First-principles data

At the LAK level, a neutral boron vacancy (V_B) in calcite-type gallium borate (R-3c) (40-atom cell, chemical potentials of the pure elements) (remark: doubtful: it includes the strain energy of another functional's geometry) shows an E_f of 10.83 eV.